Formula, Symmetry, Method, Result
SnAu₂BaS₄, "C222₁, no. 20", r2SCAN+rVV10, Sn 5p orbital occupancy per atom 2.0; S 3p orbital occupancy per atom 4.8; occupied S 3p band center relative to the valence band maximum -3.28 eV
Sc2IrGa3, P63/mmc, DFT-r2SCAN, Ga 4p orbital occupancy per atom 2.5; barycentre of the filled part of the Ga 4p band referenced to the Fermi energy -3.78 eV
PbAl2Sb2O7, R32, DFT-r2SCAN, Sb 5s orbital occupancy per atom 1.4; occupied Sb 5s band center relative to the valence band maximum -6.18 eV; Sb 5p orbital occupancy per atom 1.6; occupied Sb 5p band center relative to the valence band maximum -3.48 eV; O 2p orbital occupancy per atom 5.1; occupied O 2p band center relative to the valence band maximum -2.99 eV
SnCo₄S₈, "F4̄3m, no. 216", DFT-r2SCAN, mean Bader atomic volume of cobalt 9.4 Å³; mean Bader atomic volume of tin 19.1 Å³; mean Bader atomic volume of sulfur 21.8 Å³
V₂Ba₂O₅, "P4/mmm, no. 123", r2SCAN+U, spectral reflectance R(λ) at 450 nm 21 %; spectral reflectance R(λ) at 550 nm 16 %; spectral reflectance R(λ) at 633 nm 13 %; spectral reflectance R(λ) at 650 nm 12 %
Pd₂Rh₂Nb, "Cmcm, no. 63", DFT-r2SCAN, E_form -0.41 eV per atom
Sr6P3O, Cmc21, r2SCAN+rVV10, Sr–O nearest-neighbor distance 2.35 Å; Sr–P nearest-neighbor distance 3.01 Å
Ni2Rh4Sn2B, I4/mmm, DFT-r2SCAN, Ni spin moment magnitude (with SOC) 0.33 μB; spin contribution to the total magnetic moment with SOC 0.95 μB per formula unit
ZrTiCo2, Fm-3m, DFT-r2SCAN, absorption cross section per unit volume of a small sphere in water from 400 to 700 nm 10 μm²/μm³; absorption cross section per unit volume of a small sphere in water from 700 to 1350 nm 6.6 μm²/μm³
Cs2Sr2NpO6, C2/m, DFT-r2SCAN, cell volume per atom 21.4 A^3/atom
GaInZn₂Rh₄, "P4/mmm, no. 123", DFT-r2SCAN, interband imaginary permittivity ε″ at 3 eV 11; interband imaginary permittivity ε″ at 5 eV 3.8
HgAcIO₆, "P312, no. 149", DFT-r2SCAN, EFG V_zz (O) 13.7 ×10²¹ V/m²; O quadrupolar asymmetry parameter η_Q 0.47; magnitude of the O quadrupole coupling constant 8.50 MHz; highest pure quadrupole resonance frequency of oxygen 2.45 MHz